clean Si-Co-Si trilayer-terminated CoSi2(111), surface Co atom (bonded to 7 Si, and to Al of the adsorbate; 0.6 Å below the adsorbate-free surface's top heavy atom) beside intact adsorbed Al(NMe2)3, coverage = 0.91/nm2; r2SCAN ΔSCF on r2SCAN+rVV10 geometries (remark: its lab check passed, but had no case like this; its calibration, in a metal, may not carry over); Co 2p3/2 core-level binding energy relative to E_F (calibrated against one experimental peak): 778.57 eV